With HSE06-D3(BJ)//r²SCAN+rVV10, we obtain for the reaction Sn* + 4 F* + Zn(C2H5)2(g) → Sn vacancy + SnF3(C2H5)(g) + ZnF(C2H5)(g) at a top Sn atom (originally bonded to 6 F) on SnF4(001) (1.65 nm² cell) (remark: r2SCAN+rVV10 missed its lab check on which materials etch) a net reaction energy per atom removed of 2.98 eV.